Computed values

Task: estimate the r2SCAN+rVV10 result for ZnBe3Se4 (102) in I-42m.
Answer: E_vac − E_VBM 6.18 eV

Task: estimate the r2SCAN+U result for CuMgTiO4 in Imma.
Answer: shear modulus G 61 GPa and Young modulus 162 GPa

Task: estimate the r2SCAN result for WRuP in Pnma.
Answer: atomic volume 13.4 Å3/atom

Q: What does r2SCAN, harmonic give for Cu3BS4 in I-42m?
A: The minimum optical phonon frequency at q = 0 (r2SCAN, imaginary given as negative) is 108 cm^-1, the max. phonon frequency at q = 0 (r2SCAN, without NAC) is 617 cm^-1, the lowest cell-doubling phonon frequency (r2SCAN, negative if imaginary) is 77 cm^-1, the r²SCAN minimum phonon frequency (negative if imaginary, otherwise set to 0) is 0 cm^-1, the maximum phonon frequency (r2SCAN) is 617 cm^-1 and the phonon DOS centroid (r2SCAN) is 272 cm^-1.

Q: What does r2SCAN+rVV10 give for Cd4SiAs4 in I41/amd?
A: The volumetric mass density is 5.99 g/cm3, the energy above the lowest-energy combination of other phases is 140 meV/atom and the cohesive energy of the solid is 2.52 eV per atom.

Task: estimate the HSE06 result for AgCd2InS4 in Cm.
Answer: computed minimum direct band gap 1.26 eV

Q: What does r2SCAN give for CaCoRhO4 in Pnma?
A: The computed energy band gap is 1.11 eV.

Q: What does Boltzmann equation in PET-MAD, on a structure that the potential relaxed and DFT didn't, with K's mass set to 85.5 give for KAl3SnP4 in P3m1 (temperature: 300, mass of: K, mass: 85.5)?
A: The direction-averaged lattice thermal conductivity κ_lat at 300 K from the phonon BTE with a machine learning potential and one element's atomic mass altered is 8.57 W/(m·K), the maximum directional κ_lat at T = 300 K from the phonon BTE with an ML potential and an artificial mass for one element is 11.73 W/(m·K), the Boltzmann-transport lattice thermal conductivity κ_l along the poorest-conducting direction at 300 K from a machine-learned force field after mass substitution on one element is 2.25 W/(m·K), the ratio of maximum to minimum directional lattice thermal conductivity at 300 K from the Boltzmann transport equation with a machine learning potential and a modified atomic mass for one element is 5.20, the average isotopically pure lattice thermal conductivity at 300 K (BTE, machine-learning potential, atomic mass of one element changed) is 8.77 W/(m·K) and the average fractional linewidth Γ/ω at T = 300 K from the ML-potential phonon BTE with a fictitious mass for one atomic species is 0.70 %.

Q: What does r2SCAN give for Al2CO in Pna2_1?
A: The enthalpy of formation is -1.43 eV per atom.

Q: What does r2SCANh give for Li5Sc4TiIr4TlSn5 in I-4 (remark: without LO-TO splitting)?
A: The top zone-centre optical mode is 413 cm^-1.

Task: estimate the r2SCAN+U result for Li4CrVO6 in C2.
Answer: computed energy band gap 1.54 eV

Q: What does r2SCAN give for Sc2ReTc3 (11-20) in P6_3/mmc?
A: The workfunction is 4.16 eV.